Simulation summary

Q: What does DFT-r2SCAN give for an As dangling bond (backed by two Ga and one Al) with S in place of the As near the interface of Al2O3 on As-terminated GaAs(001) (1.0 Å into the GaAs from interface 2, the lower As-terminated (001) face of GaAs against Al2O3) (remark: one site in one model; not checked against measurements)?
A: The passivation reaction energy (negative if exothermic) exchanging atoms with orthorhombic S8 and grey As (Fermi level at mid-gap of GaAs) is -0.87 eV.